DFT results

reaction Rh(C2H4)(Cp)* → Rh(C2H4)* + (Cp)* on Rh(100) by harmonic transition-state theory on rev-vdW-DF2 (remark: this method missed its lab check on barriers; the barrier may be far too high, as the path may not begin at the reactant's lowest pose) -> log10 of the reverse rate constant in s⁻¹ at 300 °C, per site at unit coverages 3.6
the reaction SiH3N(C(CH3)(NCH(CH3)2))(CH(CH3)2)* → SiH2N(C(CH3)(NCH(CH3)2))(CH(CH3)2)* + H* on Co/Si-terminated CoSi2(110) by harmonic transition-state theory on optB88-vdW//rev-vdW-DF2 (remark: the same calculation in rev-vdW-DF2 missed its lab check on barriers; it probably has a faster way to split) -> log10 of the reverse rate constant in s⁻¹ at 300 °C, per site at unit coverages -0.8, log10 of the reaction probability per gas-surface collision at 300 °C -2.9
HI* decomposition into H* and I* on the Si-terminated (112) surface of the tetragonal polymorph of MoSi$_{2}$ precovered with 6.5 I atoms per nm², 1.24 nm² cell by harmonic transition-state theory on rev-vdW-DF2 (remark: this method missed its lab check on clean surfaces' barriers; the surface itself rearranges; the layer rearranges into a lower form than its reference; the layer rearranges into a higher form than its reference, and a lower one may exist; the layer has a lower arrangement that the search missed) -> log10 of the reverse rate constant in s⁻¹ at 300 °C, per site at unit coverages 7.4
the reaction CH3OH* + F* → CH3O* + HF* on Ir(211) precovered with 12.8 F per nm², 1.09 nm² cell by harmonic transition-state theory on rev-vdW-DF2 (remark: this method missed its lab check on clean surfaces' barriers; the layer rearranges into a higher form than its reference, and a lower one may exist; an adsorbed state may be short-lived) -> log10 of the reverse rate constant in s⁻¹ at 300 °C, per site at unit coverages 13.1
H$_{2}$* → 2 H* on aluminum-terminated Al$_{3}$Ta(110) precovered with 6.5 iodine atoms per square nanometre, 1.4 nm² cell by harmonic transition-state theory on RPBE//rev-vdW-DF2 (remark: the surface itself rearranges; the layer rearranges into a lower form than its reference; the layer has a lower arrangement that the search missed; the layer rearranges into a higher form than its reference, and a lower one may exist; the saddle is mainly another motion than the bond's breaking) -> log10 of the reverse rate constant in s⁻¹ at 300 °C, per site at unit coverages 4.7
reaction Cl2* → 2 Cl* on Si-terminated C49-TiSi2(021) (axes a < c < b) by harmonic transition-state theory on r²SCAN+rVV10//rev-vdW-DF2 (remark: the same calculation in rev-vdW-DF2 missed its lab check on barriers; no saddle, as the path falls straight to the products; a reactant or product has no intact minimum) -> log10 of the reverse rate constant in s⁻¹ at 300 °C, per site at unit coverages -28.5
reaction Ni(CH2CHCH2)(Cp)* → Ni(cyclo[CCHCHCHCH])(CH2CHCH2)* + H* on Ni/Si-terminated NiSi(010) (axes b < a < c) by harmonic transition-state theory on r²SCAN+rVV10//rev-vdW-DF2 (remark: the same calculation in rev-vdW-DF2 missed its lab check on barriers; an adsorbate's ring lies on the surface, and has nearly left its metal; the barrier may be far too high, as the path may not begin at the reactant's lowest pose) -> log10 of the reverse rate constant in s⁻¹ at 300 °C, per site at unit coverages -5.0
the reaction SiI3CH3* → SiI2CH3* + I* on Mo(110) by harmonic transition-state theory on r²SCAN+rVV10//rev-vdW-DF2 (remark: the same calculation in rev-vdW-DF2 missed its lab check on barriers; it probably has a faster way to split; no saddle, as the path falls straight to the products; a reactant or product has no intact minimum; further bonds break past the saddle) -> log10 of the reverse rate constant in s⁻¹ at 300 °C, per site at unit coverages -10.5
SiH$_{3}$CH$_{3}$* → SiH$_{2}$CH$_{3}$* + H* step on a CoSi(100) slab with Co/Si termination and 3.2 Me-amd per nm² already adsorbed, 1.56 nm² cell, Me-amd: N,N'-dimethylacetamidinate by harmonic transition-state theory on optB88-vdW//rev-vdW-DF2 (remark: the same calculation in rev-vdW-DF2 missed its lab check on clean surfaces' barriers; the layer rearranges into a lower form than its reference; the layer has a lower arrangement that the search missed) -> log10 of the reverse rate constant in s⁻¹ at 300 °C, per site at unit coverages 4.9
elementary reaction SiHCl$_{3}$* → SiCl$_{3}$* + H* on Si-terminated WSi$_{2}$(112) (tetragonal phase) at a preadsorbed Si coverage of 14.5 nm⁻², 1.24 nm² cell by harmonic transition-state theory on optB88-vdW//rev-vdW-DF2 (remark: the same calculation in rev-vdW-DF2 missed its lab check on clean surfaces' barriers; the surface itself rearranges; the search may have missed a lower arrangement of the layer) -> log10 of the reverse rate constant in s⁻¹ at 300 °C, per site at unit coverages -8.1
dissociation SiH$_{2}$Cl$_{2}$* → SiH$_{2}$Cl* + Cl* on the mixed Ru/Si-terminated RuSi(110) surface (CsCl structure) precovered with 3.1 PF$_{3}$ per nm², 0.97 nm² cell by harmonic transition-state theory on RPBE//rev-vdW-DF2 (remark: the barrier may be too high, as the path starts above the reactants' lowest state) -> log10 of the reverse rate constant in s⁻¹ at 300 °C, per site at unit coverages 4.9, log₁₀ of the reaction probability per gas-surface collision at 300 °C, without blocking by the layer -14.5
formation of COOH* and H* from HCOOH* on the Ru(10-15) slab with EtCp preadsorbed at a surface density of 1.8 nm⁻², 1.69 nm² cell by harmonic transition-state theory on optB88-vdW//rev-vdW-DF2 (remark: the same calculation in rev-vdW-DF2 missed its lab check on clean surfaces' barriers; the saddle is mainly another motion than the bond's breaking) -> log10 of the reverse rate constant in s⁻¹ at 300 °C, per site at unit coverages 5.7
Pt(cyclo-C(CH$_{2}$)CHCHCHCH)* → Pt* + cyclo-C(CH$_{2}$)CHCHCHCH* on Pt(111) by harmonic transition-state theory on RPBE//rev-vdW-DF2 -> log10 of the reverse rate constant in s⁻¹ at 300 °C, per site at unit coverages 8.1
formation of Mo(CO)4* and NH2* from Mo(NH2)(CO)4* on the Mo/N-terminated (001) facet of β-phase Mo2N by harmonic transition-state theory on RPBE//rev-vdW-DF2 (remark: a bond is so stretched that an adsorbate may be little more than its pieces; a ligand is bound by another atom than usual) -> log10 of the reverse rate constant in s⁻¹ at 300 °C, per site at unit coverages 13.1
Si$_{3}$H$_{8}$* → SiH$_{3}$SiHSiH$_{3}$* + H* on the Si-terminated Mo$_{5}$Si$_{3}$(110) surface by harmonic transition-state theory on r²SCAN+rVV10//rev-vdW-DF2 (remark: the same calculation in rev-vdW-DF2 missed its lab check on barriers; it probably has a faster way to split; a reactant or product has no intact minimum) -> log10 of the reverse rate constant in s⁻¹ at 300 °C, per site at unit coverages 1.2
CCCHCC* → CCHCC* + C* on Al/Cu-terminated θ-CuAl$_{2}$(101) by harmonic transition-state theory on RPBE//rev-vdW-DF2 (remark: the surface itself rearranges; the saddle has no imaginary mode on a rigid slab; the barrier may be too low, as DFT didn't follow the whole path) -> log10 of the reverse rate constant in s⁻¹ at 300 °C, per site at unit coverages 7.1
reaction Co(CH3C(O)CHC(CH2)O)(acac)2* → Co(acac)2* + CH3C(O)CHC(CH2)O* on Al/Co-terminated CoAl(110), acac: acetylacetonate by harmonic transition-state theory on optB88-vdW//rev-vdW-DF2 (remark: the same calculation in rev-vdW-DF2 missed its lab check on barriers; the program warned about an electronic state; close to its periodic image, so may depend on the cell's size; no saddle was found on the path) -> log10 of the reverse rate constant in s⁻¹ at 300 °C, per site at unit coverages 3.9
cleavage of SiH$_{3}$Cl* into SiH$_{3}$* + Cl* on a TaSi$_{2}$(10-12) slab terminated by Si and pre-covered by 7.9 CH$_{3}$ per nm², 1.53 nm² cell by harmonic transition-state theory on RPBE//rev-vdW-DF2 (remark: the surface itself rearranges; the layer has a lower arrangement that the search missed; the barrier may be far too high, as the path may not begin at the reactant's lowest pose; the saddle has no imaginary mode on a rigid slab; further bonds break past the saddle) -> log10 of the reverse rate constant in s⁻¹ at 300 °C, per site at unit coverages -1.5
the reaction Si3H8* → SiH3SiHSiH3* + H* on Si-terminated Mo3Si(110) precovered with 14.8 F per nm², 1.35 nm² cell by harmonic transition-state theory on optB88-vdW//rev-vdW-DF2 (remark: the same calculation in rev-vdW-DF2 missed its lab check on clean surfaces' barriers; the surface itself rearranges; the layer rearranges into a lower form than its reference; counts from the reactant's rearranged layer; may include a further rebuilding of the surface) -> log10 of the reverse rate constant in s⁻¹ at 300 °C, per site at unit coverages 4.1
dissociative step Si$_{2}$H$_{6}$* → 2 SiH$_{3}$* on the Si-terminated NbSi$_{2}$(10-12) slab precovered to 5.2 I nm⁻², 1.53 nm² cell by harmonic transition-state theory on optB88-vdW//rev-vdW-DF2 (remark: the same calculation in rev-vdW-DF2 missed its lab check on clean surfaces' barriers; the layer rearranges into a higher form than its reference, and a lower one may exist; an adsorbed state may be short-lived; no saddle, and the path may rise further) -> log10 of the reverse rate constant in s⁻¹ at 300 °C, per site at unit coverages -9.7
the reaction NiCl2* → NiCl* + Cl* on Ni-terminated δ-Ni2Si(100) (axes b < a < c) precovered with 3.8 N(CH3)2 per nm², 1.05 nm² cell by harmonic transition-state theory on optB88-vdW//rev-vdW-DF2 (remark: the same calculation in rev-vdW-DF2 missed its lab check on clean surfaces' barriers; the layer rearranges into a higher form than its reference, and a lower one may exist; the surface itself rearranges) -> log10 of the reverse rate constant in s⁻¹ at 300 °C, per site at unit coverages 10.7
hydrogenation of hfac* by H$_{2}$O$_{2}$* to hfacH* and OOH* on Cu(111), Hhfac: hexafluoroacetylacetone (enol), hfac: hexafluoroacetylacetonate by harmonic transition-state theory on optB88-vdW//rev-vdW-DF2 (remark: the same calculation in rev-vdW-DF2 missed its lab check on barriers) -> log10 of the reverse rate constant in s⁻¹ at 300 °C, per site at unit coverages 12.9
SiBr$_{2}$Cl$_{2}$* → SiBr$_{2}$Cl* + Cl* on Si-terminated HfSi(210) (b < c < a) by harmonic transition-state theory on RPBE//rev-vdW-DF2 (remark: the saddle is mainly another motion than the bond's breaking) -> log10 of the reverse rate constant in s⁻¹ at 300 °C, per site at unit coverages -9.2, log10 of the reaction probability per gas-surface collision at 300 °C -9.2